- TaTiRu2(100) surface in Pmma, film thickness 4.4 Å: PBEsol work function 4.46 eV
- SiGe(0001) surface in R-3m, H-passivated thin film, t = 19.2 Å: WC electron affinity 3.67 eV
- cadmium selenite in Pnma, Sb_{Se} center, 25% Sb substitution: PBEsol+D3(BJ) net spin moment of the cell 1 μB, largest spin moment on one atom 0.207 μB
- Fe2N in Pbcn, (001) surface, 9.5 Å film: PET-OMat-S (machine-learned potential) surface energy 1.71 J/m²